Within r2SCAN meta-GGA, an arsenic-for-silicon substitution in ditantalum silicide (space group I4/mcm, No. 140) (12.5% As doping) is found to have a DOS near E$_{F}$ (about ±0.4 eV) of 0.550 states/eV per atom.
Within DFT (PBEsol), a neutral hafnium vacancy (next to 3 C and 3 N) in Hf$_{4}$CN$_{3}$ (space group R$\bar{3}$m, No. 166) (32 atoms/cell) is found to have a DOS near E$_{F}$ (about ±0.4 eV) of 0.234 states/eV per atom.
TiVSi4 (space group C2) was studied in rev-vdW-DF2, where its DOS near E$_{F}$ (about ±0.4 eV) equals 0.478 states/eV per atom.
Within DFT (PBEsol), Nb substituting for Ta in a sheet of TaWS4 (1 in 6) is found to have a DOS near E$_{F}$ (about ±0.4 eV) of 0.410 states/eV per atom.
A neutral cadmium antisite on the magnesium site in MgAg$_{2}$Cd (space group Fm$\bar{3}$m, No. 225) (32 atoms/cell) was studied in r2SCAN meta-GGA, where its DOS near E$_{F}$ (about ±0.4 eV) equals 0.267 states/eV per atom.
A neutral zirconium antisite on the titanium site in ZrTi$_{2}$N$_{3}$ (space group P$\bar{3}$m1, No. 164) (24 atoms/cell) was studied in DFT (PBEsol), where its DOS near E$_{F}$ (about ±0.4 eV) equals 0.374 states/eV per atom.
Within DFT (PBEsol), actinium mononitride (space group P6$_{3}$mc, No. 186) is found to have a DOS near E$_{F}$ (about ±0.4 eV) of 0.103 states/eV per atom.
A neutral tantalum vacancy in WC-type tantalum monocarbide (space group P$\bar{6}$m2, No. 187) (36 atoms/cell) was studied in r2SCAN+SOC, where its DOS near E$_{F}$ (about ±0.4 eV) equals 0.525 states/eV per atom.
Within r2SCAN+rVV10+SOC, PdNi$_{7}$Ge$_{4}$Si$_{4}$ (space group Pm, No. 6) is found to have a DOS near E$_{F}$ (about ±0.4 eV) of 0.293 states/eV per atom.
Within PBE+D3(BJ), a gallium-for-germanium substitution in GeSi$_{2}$C$_{2}$Sn (space group P3m1, No. 156) (1-in-4 replacement) is found to have a DOS near E$_{F}$ (about ±0.4 eV) of 0.124 states/eV per atom.
A free-standing 2D crystal of Ti$_{2}$WSe$_{3}$Te$_{3}$ was studied in DFT (PBE), where its DOS near E$_{F}$ (about ±0.4 eV) equals 0.706 states/eV per atom.
Within DFT (PBEsol), a neutral cobalt vacancy in Mn$_{2}$CoCuSb$_{2}$ (space group R3m, No. 160) (24 atoms/cell) is found to have a DOS near E$_{F}$ (about ±0.4 eV) of 0.400 states/eV per atom, an electron spin polarization in an energy window around E$_{F}$ of 31.99 %, a net spin magnetisation per cell of 33 μB and a highest spin moment of any atom of 3.894 μB.